Simulation summary

A vacancy–P defect pair (V_O–P_Si) in alpha-quartz SiO2 (P3_221) (charge 0, spin 1/2, about C1 symmetry, nucleus: O with 2 Si at 1.61 to 1.64 Å, 1.64 Å from the atom with the most spin, the lower in isotropic coupling's size of 2 such) was studied in r2SCAN on HSE06 geometries, where its eQV_zz/h at the ¹⁷O nucleus equals -5.34 MHz and its Voronoi spin population of the atom equals 0.017 electrons.
Within r2SCAN on HSE06 geometries, Cr on the Hf site in monoclinic HfO2 (P2_1/c) (charge +2, spin 1, about C1 symmetry, nucleus: O with 1 Cr at 1.76 Å and 2 Hf at 2.16 to 2.19 Å, 1.76 Å from the atom with the most spin) (remark: a lower, rearranged state exists) is found to have an eQV_zz/h at the ¹⁷O nucleus of -3.01 MHz and a Voronoi spin population of the atom of 0.035 electrons.
A vacancy–W defect pair (V_In–W_In) in InGaZnO4 (P2/m) (Ga and Zn ordered in rows, charge +1, spin 1/2, on the In site with 6 O at a mean 2.19 Å and the In site with 6 O at a mean 2.19 Å, about C1 symmetry, nucleus: O with 1 Zn at 2.02 Å and 2 In at 2.22 to 2.23 Å, with the most spin) was studied in r2SCAN on HSE06 geometries, where its eQV_zz/h at the ¹⁷O nucleus equals -12.5 MHz and its Voronoi spin population of the atom equals 0.809 electrons.